Calculations on tetragonal Mg₂SSe (P4̄m2) with rSCAN yield a volume of 24.3 Å³/atom. Calculations on orthorhombic MnFeB₂ (Amm2) with DFT (LDA) yield an energy of formation of -0.51 eV/atom. With HSE03, we obtain for tetragonal Mg₆InSn (P4/mmm) a calculated band gap of 0.00 eV. Calculations on monoclinic VF₅ (Cc) (at 1 GPa) with MACE-MPA-0+D3(BJ) (machine-learned potential) (remark: doubtful: it relaxed to a cell whose proportions differ from the given one's by over 8%) yield a lowest optical phonon at the zone centre (negative if imaginary) of -38.75 cm⁻¹. Calculations on monoclinic Fr₃Cs₃H₂F₄ (C2/m) with HISS (remark: doubtful: it includes the strain energy of another functional's geometry) yield an energy of mixing from Fr3HF2 and Cs3HF2 in the P-3m1 structure of 1.466 meV/atom. With PET-OMat-S (machine-learned potential), we obtain for RhCu (P4mm) an energy of formation of 0.07 eV/atom. Calculations on tetragonal Rh₄PtAl₅ (P4/mmm) with DFT-PBEsol yield an elastic constant C33 of 260.3 GPa, an elastic constant C44 of 112.8 GPa, a Poisson's ratio (Hill average) of 0.318, a longitudinal speed of sound in a polycrystal of 5.947 km/s, a transverse speed of sound in a polycrystal of 3.071 km/s and an elastic Debye temperature of 431.1 K. With MACE-MPA-0+D3(BJ) (machine-learned potential), we obtain for orthorhombic In₂Al₂NP₃ (Amm2) (-4.5% biaxial strain in the (001) plane, other dimensions held) an energy relative to the unstrained cell of 52.85 meV/atom and a mean in-plane stress, positive in tension of -10.59 GPa. With GLLB-SC, we obtain for monoclinic Ba₅Te₃SSe (Cm) a calculated band gap of 3.33 eV. With DFT (r2SCAN), we obtain for rhombohedral SbAsN₆ (R3) an energy of formation of 1.14 eV/atom. With vdW-DF-C09, we obtain for rhombohedral Ge₂RuNbO₆ (R3) a density of states within about 0.2 eV of the Fermi level of 0.530 states/eV per atom and a largest spin moment on one atom of 0.000 μB. Calculations on LiCuGa2Se2S2 (C2) with DFT-PBEsol yield a volume of 20.4 Å³/atom. With DFT-PBEsol, we obtain for tetragonal NbRu₂ (I4/mmm) a volume of 14.9 Å³/atom. Calculations on orthorhombic LaSeO (Cmce) with hybrid DFT (HSE06) yield an energy of formation of -2.74 eV/atom. With DFT (r2SCAN), we obtain for rhombohedral In₄B₃Sb₃As₄ (R3m) a volume of 23.7 Å³/atom. With DFT (r2SCAN), we obtain for tetragonal CsLiPdH₂ (I4mm) a density of 4.165 g/cm³, a mean distance to the nearest neighbour of 2.099 Å, a lattice constant a of 3.676 Å, a lattice constant c of 14.65 Å and a mean distance from the Li site to its 10 nearest neighbours of 2.893 Å. With DFT (r2SCAN), we obtain for monoclinic BaSr₂Zn₃O₆ (C2) a shortest distance from Zn to its first shell of neighbours of 1.912 Å and a longest distance from Zn to its first shell of neighbours of 2.028 Å. Calculations on orthorhombic SnSi₃ (Cmcm) with hybrid DFT (HSE06) yield a density of states within about 0.2 eV of the Fermi level of 0.119 states/eV per atom. Calculations on trigonal Sc₂AgGa₃ (P3m1) with DFT-PBEsol yield a bulk modulus of 91 GPa. With LDA (VWN), we obtain for L12 TiCo₃ (-0.75% biaxial strain in the (001) plane) a density of states within about 0.2 eV of the Fermi level of 1.518 states/eV per atom, a mean Fermi velocity of 2.220 10⁵ m/s and a largest spin moment on one atom of 0.000 μB. With DFT (r2SCAN), we obtain for monoclinic In₅GaN₆ (P2/m) a volume of 12.1 Å³/atom. With DFT (LDA), we obtain for CaYZn4 (F-43m) an energy of formation of -0.32 eV/atom. Calculations on trigonal InCdBiBr₆ (P312) with DD-r2SCANH yield a calculated band gap of 4.17 eV. With DFT-PBEsol, we obtain for Ba2RuZnO6 (Fm-3m) (remark: not the ground state) a density of states within about 0.2 eV of the Fermi level of 0.515 states/eV per atom, a spin polarisation near the Fermi level of 86.34 %, a shear modulus (Hill average) of 61.51 GPa, a Young's modulus (Hill average) of 161.2 GPa, a largest spin moment on one atom of 1.024 μB and a Poisson's ratio (Hill average) of 0.310.